DFT results

According to LDA+SOC, the cesium sodium palladium hydride Cs3NaPd2H4 [Amm2, No. 38] has a theoretical band gap of 0.3 eV. According to hybrid DFT (HSE06), the gallium aluminum phosphide Ga2Al5P7 [R3m, No. 160] ([11-20] axis strained by +2%, remaining dimensions unchanged) has a theoretical band gap of 2.2 eV. At the hybrid DFT (HSE06) level, InGaAl8As4Sb6 [Pm, No. 6] shows a theoretical band gap of 0.7 eV. At the DD-PBE0 level, C26H20N2O4Se4 [C2/c, No. 15] (in the unit cell of C26H20N2O4S4) shows a theoretical band gap of 2.1 eV. According to r²SCAN-L, the bismuth gallium aluminum nitride BiGa2AlN4 [Aem2, No. 39] has a theoretical band gap of 0.6 eV. At the DFT-LDA level, CaRu2BSi2 [P4/mmm, No. 123] shows a theoretical band gap of 0.0 eV. At the DD-RSH-CAM level, HfSiO4 [F-43m, No. 216] ([110] axis strained by +2.4%, remaining dimensions unchanged) shows a theoretical band gap of 9.4 eV. Experiment gives unstrained HfSiO4 (amorphous) a band gap of 6.0 eV. According to DFT (r2SCAN), intermetallic Hf4Mo [R-3m, No. 166] (in the unit cell of Ta4Mo) has a theoretical band gap of 0.0 eV.